DFT results

With ωB97M-V//r²SCAN+rVV10, we obtain for the etch step (*O)2Si(OH)2 + FNO(g) → (*O)2SiF(OH) + OH(NO)(g) (FNO replacing OH) on α-quartz SiO₂(0001) with a geminal silanol density of 9.7 × 10^14 OH/cm² (1.44 nm² cell) (remark: r2SCAN+rVV10 missed its lab check on barriers; a lower path may exist) a ΔE‡ relative to the adsorbed state of 0.71 eV, a ΔE_TS (relative to the separated reactants) of 0.43 eV, an E_TS − E_products(ads) of 1.01 eV and an overall activation energy with desorption included, taken as the largest climb from any state to a later one of 0.71 eV.
With rev-vdW-DF2//r²SCAN+rVV10, we obtain for the reaction Mo(C6H6)2 → C12H11Mo* + H* (by C-H scission, on the surface's metal atoms) at a full inhibitor layer of bis(dimethylamino)dimethylsilane (bound by SiMe2(NMe2)2 → SiC4H12N* + C2H6N*; 1.1 per nm²) on pristine (100) surface of TiN (1.78 nm² cell) (remark: not checked against measurements; from a constrained structure, not a true saddle; its electronic state is in doubt) a ΔE‡ (from the adsorbed state) of 2.07 eV.
With r²SCAN+rVV10, we obtain for the reaction H(g) + CH3* → CH4(g) (abstraction by a radical) at a surface Si atom on otherwise H-passivated 4H-SiC(0001) (a neighbouring Si bears H, 0.98 nm² cell) (remark: this method missed its lab check on barriers) a transition-state energy relative to the adsorbed state of 0.85 eV, an energy of the transition state above the separated reactants of 0.82 eV and a barrier for the back reaction of the adsorbed products of 1.85 eV.
Calculations on the reaction Ru(dmbd)(CO)3 → Ru(dmbd)(CO)2* + CO (Ru(dmbd)(CO)3 = tricarbonyl(2,3-dimethylbutadiene)ruthenium) on amorphous Al₂O₃ with 7.2 OH per 100 Å² of surface (1.11 nm² cell) with r²SCAN+rVV10 (remark: this method missed its lab check on barriers; one patch of a glass that a learned potential made; the slab has a lower form) yield a ΔE‡ (from the adsorbed state) of 1.55 eV and a saddle-point energy relative to the isolated reactants of 0.58 eV.
With r²SCAN+rVV10, we obtain for the reaction SiH4(g) → SiH3* + H* (dissociative adsorption; SiH3 goes to the P atom and H to the In atom) at the two atoms of one dimer (bare In and bare P) on clean InP(001)-2×4 with mixed dimers (2.77 nm² cell) (remark: this method missed its lab check on barriers) a transition-state energy relative to the adsorbed state of 0.76 eV, an energy of the transition state above the separated reactants of 0.54 eV, an E_a,rev of 1.26 eV and an overall reaction barrier, maximum energy rise from any state to a subsequent state of 0.76 eV.
With rev-vdW-DF2//r²SCAN+rVV10, we obtain for the etch step (*Si)2GeF2 + HF(g) → (*Si)GeF3 + *SiH (HF breaking the Ge-Si back bond; once the site has reacted with 1 F2) on Si₀.₅Ge₀.₅(100)-(2×1) with its dimer atoms each bearing one F (at a site where one Ge atom starts bonded to F at 1.72, F at 1.77, Si at 2.39, Si at 2.40 Å, 1.22 nm² cell) (remark: r2SCAN+rVV10 missed its lab check on barriers; one random arrangement of the alloy) a ΔE‡ relative to the adsorbed state of 1.86 eV, a ΔE_TS (relative to the separated reactants) of 1.41 eV and a reverse reaction barrier of 1.59 eV.
Calculations on the ligand transfer F* + AlCl(CH3)2 → CH3* + AlFCl(CH3), which hands CH3 to a top Hf atom (originally bonded to 5 F and 1 O) on F-covered amorphous HfO₂ (6.7 F atoms/nm²) (1.19 nm² cell) with rev-vdW-DF2//r²SCAN+rVV10 (remark: r2SCAN+rVV10 missed its lab check on barriers; one patch of a glass that a learned potential made; the barrier may be largely the molecule's release from another site; the surface is metastable, as it has a lower form) yield a ΔE‡ relative to the adsorbed state of 0.96 eV, a ΔE_TS (relative to the separated reactants) of -0.67 eV, an E_TS − E_products(ads) of 0.36 eV and an overall activation energy with desorption included, taken as the largest climb from any state to a later one of 1.97 eV.
Calculations on the reaction C2H3O2* + H2 → AcOH + H* at a full inhibitor layer of acetic acid (bound by AcOH + OH* → C2H3O2* + H2O; 4.1 per nm²) on amorphous TiO₂ with 4.1 OH per 100 Å² of surface (1.46 nm² cell) with rev-vdW-DF2//r²SCAN+rVV10 (remark: r2SCAN+rVV10 missed its lab check on layers' densities and losses; a higher saddle may lie on the way; one patch of a glass that a learned potential made) yield a ΔE‡ (from the adsorbed state) of 1.67 eV and a saddle-point energy relative to the isolated reactants of 1.59 eV.
Calculations on the reaction H* + H* → H2(g) (recombinative desorption) at neighbouring atoms of two dimers in one row (Ge-H and Ge-H) on unrelaxed (coherent) Si₀.₇₅Ge₀.₂₅(001)-(2×1) layer with the in-plane lattice of Si, −1.0% strain, H-terminated surface (2.36 nm² cell) with r²SCAN+rVV10 (remark: this method missed its lab check on barriers; one random arrangement of the alloy) yield an E_a of 1.69 eV, a barrier for the back reaction of the adsorbed products of 0.01 eV and an overall reaction barrier, maximum energy rise from any state to a subsequent state, including product desorption of 1.73 eV.
Calculations on the reaction Mo(NtBu)2(NMe2)2 → Mo(NtBu)2(NMe2)* + NMe2* (Mo(NtBu)2(NMe2)2 = bis(tert-butylimido)bis(dimethylamido)molybdenum) on clean (110) facet of Mo (1.54 nm² cell) with RPBE//r²SCAN+rVV10 (remark: r2SCAN+rVV10 missed its lab check on barriers) yield a ΔE‡ (from the adsorbed state) of 0.46 eV and a saddle-point energy relative to the isolated reactants of 0.05 eV.
Calculations on the reaction N-H* + SiHCl3 → N-SiHCl2* + HCl on amorphous Si₂N₂O substrate exposing 1.7 NH₂, 3.4 OH and 3.4 NH sites per square nanometer (1.18 nm² cell) with r²SCAN+rVV10 (remark: this method missed its lab check on barriers; includes a surface proton's move; its edge-sharing tetrahedra may be unusually reactive; one patch of a glass that a learned potential made; the slab has a lower form) yield a ΔE‡ (from the adsorbed state) of 0.51 eV.
With r²SCAN+rVV10, we obtain for the reaction C6H9* + H2 → hexyne + H* at a full inhibitor layer of 3-hexyne (bound by hexyne → C6H9* + ½ H2; 2.7 per nm²) on bare Cu(111) (1.48 nm² cell) (remark: this method missed its lab check on layers' densities and losses; a higher saddle may lie on the way) a ΔE‡ (from the adsorbed state) of 0.62 eV and a saddle-point energy relative to the isolated reactants of 0.56 eV.
With HSE06-D3(BJ)//r²SCAN+rVV10, we obtain for the reaction NH2* + FC6H4NH2 → C6H5FN* + NH3 on a-Si₃N₄ surface bearing 4.3 NH₂ groups and 4.3 NH groups per nm² (1.16 nm² cell) (remark: r2SCAN+rVV10 missed its lab check on barriers; its edge-sharing tetrahedra may be unusually reactive; one patch of a glass that a learned potential made; the adsorbed and transition states count from slightly different forms of the surface; the slab has a lower form) a ΔE‡ (from the adsorbed state) of 1.82 eV.
Calculations on the reaction HfCl4 → HfCl3* + Cl* (dissociative adsorption) on bare GaN film surface, (101̄0) orientation (0.99 nm² cell) with RPBE//r²SCAN+rVV10 (remark: r2SCAN+rVV10 missed its lab check on barriers) yield a transition-state energy relative to the adsorbed state of 0.09 eV, an energy of the transition state above the separated reactants of -1.68 eV and an E_a,rev of 0.02 eV.
Calculations on the reaction CH3* + H* → CH4(g) (recombinative desorption) at two bonded surface atoms (Ga-CH3 and As-H) on otherwise clean Al0.5Ga0.5As(110) (1.36 nm² cell) with ωB97M-V//r²SCAN+rVV10 (remark: r2SCAN+rVV10 missed its lab check on barriers; a higher saddle may lie on the way; one random arrangement of the alloy) yield an E_a of 1.81 eV and a barrier for the back reaction of the adsorbed products of 2.12 eV.
With rev-vdW-DF2//r²SCAN+rVV10, we obtain for the reaction PH3(g) → PH2* + H* (dissociative adsorption) at two neighbouring rebonded atoms at a step's foot (bare Si and bare Si) on clean stepped Si(001)-2×1 with rebonded SB steps (4.73 nm² cell) (remark: r2SCAN+rVV10 missed its lab check on barriers; other bonds change too; the steps were kept buckled, though a level form with spins is lower in some methods) a transition-state energy relative to the adsorbed state of 0.22 eV and an energy of the transition state above the separated reactants of -0.95 eV.
With HSE06-D3(BJ)//r²SCAN+rVV10, we obtain for the reaction O-H* + Hf(NEtMe)4 → O-Hf(NEtMe)3* + HNEtMe (first ligand exchange) on hydroxylated (111) surface of bixbyite-type In₂O₃, bearing 3.4 bridging OH groups per square nanometre (1.78 nm² cell) (remark: r2SCAN+rVV10 missed its lab check on barriers; a barrierless path may exist) a transition-state energy relative to the adsorbed state of 0.16 eV, an energy of the transition state above the separated reactants of -1.97 eV, a barrier for the back reaction of the adsorbed products of 0.23 eV and an overall reaction barrier, maximum energy rise from any state to a subsequent state, including product desorption of 1.15 eV.
With HSE06-D3(BJ)//r²SCAN+rVV10, we obtain for the reaction CBr4(g) → CBr3* + Br* (dissociative adsorption; CBr3 goes to the As atom and Br to the Ga atom) at the two atoms of one dimer (bare Ga and bare As) on clean GaAs(001)-c(4×4)α (the dimer is the middle one of its block, 1.28 nm² cell) (remark: r2SCAN+rVV10 missed its lab check on barriers) a transition-state energy relative to the adsorbed state of 0.56 eV, an energy of the transition state above the separated reactants of -0.43 eV, an E_a,rev of 1.98 eV and an overall reaction barrier, maximum energy rise from any state to a subsequent state of 0.56 eV.
With rev-vdW-DF2 on r²SCAN+rVV10 geometries, we obtain for the reaction Si-C + HF → Si-F + H-C of one molecule with one Si-C bond in amorphous SiBCN with 8% H (modelled as Si28B24N54C8H10) (at one 1.82 Å bond picked for a low transition state, with the attacked Si bonded to 3 N and 1 C, and the leaving C to 1 B and 2 Si at angles of 106° and 133° to the bond) (remark: barely checked against measurements; the glass is a bond-switching model; other bonds change too; this glass's gap and easiest reactions may be those of defects; probably about 0.2 eV too low, to judge by coupled cluster on molecules; the attacked bond doesn't fully break) a ΔE‡ relative to the molecule's lowest minimum beside the bond of 0.13 eV.
With rev-vdW-DF2//r²SCAN+rVV10, we obtain for the etch step COF2(g) → COF (on 1 Ga and 1 O) + F (on 2 Zn) (COF2 breaking its C-F bond) on bare amorphous InGaZnO4 (1.16 nm² cell) (remark: not checked against measurements; a higher saddle may lie on the way; one patch of a glass that a learned potential made; the path starts from an adduct; the saddle covers only a later part of the step) an intrinsic activation barrier (referenced to the adsorbed reactants) of 0.26 eV, a ΔE_TS vs. isolated reactants of -0.75 eV and an effective barrier (largest energy rise from an earlier to a later state along the pathway) of 0.26 eV.
With HSE06-D3(BJ)//r²SCAN+rVV10, we obtain for the reaction O-H* + HfCp2Cl2 → O-Hf(C5H5)Cl2* + CpH (HfCp2Cl2 = dichlorobis(cyclopentadienyl)hafnium) on amorphous MoO₃ with 4.1 OH/nm² (model of the native oxide on Mo) (1.46 nm² cell) (remark: r2SCAN+rVV10 missed its lab check on barriers; from a constrained structure, not a true saddle; one patch of a glass that a learned potential made) a ΔE‡ (from the adsorbed state) of 1.22 eV and a saddle-point energy relative to the isolated reactants of 0.47 eV.
Calculations on the reaction Zn (adatom) + In (top layer) → Zn (top layer) + In (adatom) (an adatom's exchange into the top layer) on clean InP(110) surface (1.47 nm² cell) with rev-vdW-DF2//r²SCAN+rVV10 (remark: not checked against measurements) yield an E_a of 1.05 eV and an E_a,rev of 1.47 eV.
Calculations on the reaction Hf(NMe2)4 → C8H23HfN4* + H* (by C-H scission; Hf(NMe2)4 = tetrakis(dimethylamido)hafnium) on amorphous-like RuO₂ layer on Ru(0001) with 3.8 surface OH per nm² (modelling Ru's native oxide) (1.57 nm² cell) with rev-vdW-DF2//r²SCAN+rVV10 (remark: r2SCAN+rVV10 missed its lab check on barriers; a structure isn't fully relaxed; includes a change of the surface's moments; includes a rearrangement of the surface; its electronic state is in doubt; one patch of a glass that a learned potential made) yield a ΔE‡ (from the adsorbed state) of 0.98 eV.